Computed values

Calculations on A15 Nb3Ge [Pm-3n] with PBE yield a formation enthalpy of -0.29 eV per atom.